DFT results

| compound | space group | system | theory | WF [eV] |
|---|---|---|---|---|
| NbSiC2 | Pmn21 | (100) surface, 9.5 Å film | MVS | 4.2 |